SevenNet-0 (machine-learned potential) run on In₃GaN₄ (P3m1) finished: volume = 15.0 Å³ per atom